DFT results

With PBE, we obtain for Cu3Au-type TiZn3 a crystal density of 6.72 g/cm³, an energy above the convex hull of competing phases of -38 meV atom⁻¹, a cohesive energy of the solid of 2.35 eV/atom and a DOS at E_F of 0.82 per eV per atom.

Calculations on BaMgCl4 [Pnna] with r2SCAN+rVV10 yield a crystal density of 2.91 g/cm³, an energy above the convex hull of competing phases of 56 meV atom⁻¹ and a cohesive energy of the solid of 4.12 eV/atom.

Calculations on Rb2CoMnO4 [I-4] with r²SCAN yield a crystal density of 4.53 g/cm³, an energy above the convex hull of competing phases of 44 meV atom⁻¹, a cohesive energy of the solid of 4.28 eV/atom and a DOS at E_F of 0.28 per eV per atom.

With r2SCAN+D4, we obtain for Li2LuBiI6 [P2_1/m] a crystal density of 5.33 g/cm³ and an energy above the convex hull of competing phases of 55 meV atom⁻¹.

With r2SCAN+rVV10, we obtain for RbMo2Br4Cl3 [P2/c] a crystal density of 4.23 g/cm³, an energy above the convex hull of competing phases of 21 meV atom⁻¹ and a cohesive energy of the solid of 3.49 eV/atom.

Calculations on PaRu2Ga [P63/mmc] with r²SCAN yield a crystal density of 12.01 g/cm³, a cohesive energy of the solid of 5.95 eV/atom and a DOS at E_F of 0.561 per eV per atom.

Calculations on Ca5V4O9 [C2/m] with PBEsol yield a crystal density of 4.40 g/cm³.

With r²SCAN, we obtain for Re5Os3Pd4 [R3m] (NM calculation) a crystal density of 18.37 g/cm³, a cohesive energy of the solid of 6.56 eV/atom and a DOS at E_F of 0.93 per eV per atom.

Calculations on monoclinic CrS with r²SCAN yield a crystal density of 4.18 g/cm³, an energy above the convex hull of competing phases of 18 meV atom⁻¹ and a cohesive energy of the solid of 4.10 eV/atom. As measured, it has a density of 4.09 g/cm³ (monoclinic, theoretical density). As measured, CrS (phase not stated) has a cohesive energy of 824 kJ/mol, or 4.27 eV per atom (heats of formation).

With r2SCAN+U, we obtain for Rh2O3(II)-type Cr2O3 a crystal density of 5.36 g/cm³ and an energy above the convex hull of competing phases of 50 meV atom⁻¹. As measured, Cr2O3 (corundum, R-3c) has a density of 5.225 g/cm³ (298 K, X-ray density).

With PBE, we obtain for K2PdAs2 [Cmcm] a crystal density of 3.80 g/cm³ and a cohesive energy of the solid of 2.80 eV/atom.

Calculations on PuCoC2 [Amm2] with r²SCAN yield a crystal density of 11.04 g/cm³, an energy above the convex hull of competing phases of 6 meV atom⁻¹, a cohesive energy of the solid of 6.02 eV/atom and a DOS at E_F of 0.32 per eV per atom.

Calculations on Zr5Os4Cu [P4/nmm] with r²SCAN yield a crystal density of 12.14 g/cm³, an energy above the convex hull of competing phases of -3 meV atom⁻¹, a cohesive energy of the solid of 7.01 eV/atom and a DOS at E_F of 0.36 per eV per atom.

Calculations on Rb3Na2Ni2F12 [Cm] with r2SCAN+U yield a crystal density of 3.79 g/cm³ and an energy above the convex hull of competing phases of 35 meV atom⁻¹.

Calculations on TiMnRh2 [Fm-3m] with r²SCAN yield a crystal density of 8.94 g/cm³, an energy above the convex hull of competing phases of -44 meV atom⁻¹, a cohesive energy of the solid of 5.46 eV/atom and a DOS at E_F of 0.29 per eV per atom.

Calculations on MgP4 [C2/c] with r2SCAN+rVV10 yield a crystal density of 2.53 g/cm³ and a cohesive energy of the solid of 3.53 eV/atom. Experimentally, MgP4 (CdP4 type, P21/c) has a density of 2.56 g/cm³ (powder, directly measured density).

With r²SCAN, we obtain for LiBaCa [P6_3/mmc] a crystal density of 2.34 g/cm³, a cohesive energy of the solid of 1.82 eV/atom and a DOS at E_F of 0.81 per eV per atom.

With rev-vdW-DF2, we obtain for SnH4 [C2/c] a crystal density of 2.56 g/cm³ and an energy above the convex hull of competing phases of 276 meV atom⁻¹.

Calculations on SrCO3 [P2_1/m] with PBE yield a crystal density of 3.53 g/cm³, an energy above the convex hull of competing phases of 11 meV atom⁻¹ and a cohesive energy of the solid of 6.05 eV/atom. In the lab, SrCO3 (strontianite, Pnma) shows a density of 3.78 g/cm³.

Calculations on PHClF [P-1] with r2SCAN+D4 yield a crystal density of 1.87 g/cm³ and an energy above the convex hull of competing phases of 151 meV atom⁻¹.

With r²SCAN, we obtain for TeO2 [Pca2_1] a crystal density of 5.64 g/cm³, an energy above the convex hull of competing phases of 15 meV atom⁻¹ and a cohesive energy of the solid of 3.69 eV/atom. In experiments on TeO2 (P41212), the cohesive energy is 241.8 kcal/mol. In experiments on TeO2 (α, P41212), the density is 6.02 g/cm³.

Calculations on LaY2N3 [I4/mmm] with r²SCAN yield a crystal density of 6.17 g/cm³, an energy above the convex hull of competing phases of 66 meV atom⁻¹ and a cohesive energy of the solid of 6.17 eV/atom.

Calculations on MnTcO3 [R32] with r2SCAN+U yield a crystal density of 5.93 g/cm³ and an energy above the convex hull of competing phases of 28 meV atom⁻¹.

With PBE, we obtain for Ba8Sr5Au4Si2 [Immm] a crystal density of 4.67 g/cm³, an energy above the convex hull of competing phases of 69 meV atom⁻¹, a cohesive energy of the solid of 2.74 eV/atom and a DOS at E_F of 0.82 per eV per atom.

Calculations on Sr2Nb5O9 [P4/mmm] with PBE yield a crystal density of 6.17 g/cm³, an energy above the convex hull of competing phases of 25 meV atom⁻¹, a cohesive energy of the solid of 6.68 eV/atom and a DOS at E_F of 0.17 per eV per atom.

Calculations on NiHfS2 [P3m1] with r²SCAN yield a crystal density of 7.48 g/cm³, an energy above the convex hull of competing phases of 37 meV atom⁻¹ and a cohesive energy of the solid of 5.55 eV/atom.

Calculations on Be4Si2O7F2 [Imm2] with PBE yield a crystal density of 2.37 g/cm³, an energy above the convex hull of competing phases of 21 meV atom⁻¹ and a cohesive energy of the solid of 6.06 eV/atom.

With r2SCAN+rVV10, we obtain for tetragonal TlInTe2 [I4/mcm] a crystal density of 7.27 g/cm³, an energy above the convex hull of competing phases of -82 meV atom⁻¹ and a cohesive energy of the solid of 2.98 eV/atom.

Calculations on delta-CsPbI3 [Pnma] with r2SCAN+rVV10 yield a crystal density of 5.39 g/cm³ and a cohesive energy of the solid of 2.84 eV/atom.

With r2SCAN+U, we obtain for Li5V3Te7O30 [P1] a crystal density of 4.63 g/cm³ and an energy above the convex hull of competing phases of 24 meV atom⁻¹.

Calculations on Hg [I4/mcm] with PBE yield a crystal density of 10.28 g/cm³, an energy above the convex hull of competing phases of -12 meV atom⁻¹ and a cohesive energy of the solid of 0.18 eV/atom. In the lab, Hg (solid, R-3m) shows a density of 14.17 g/cm³ (234.3 K, solid at melting point) and a cohesive energy of 0.67 eV per atom (0 K).

Calculations on MnIrBe2 [Fm-3m] with r²SCAN yield a crystal density of 10.30 g/cm³, a cohesive energy of the solid of 5.02 eV/atom and a DOS at E_F of 0.208 per eV per atom.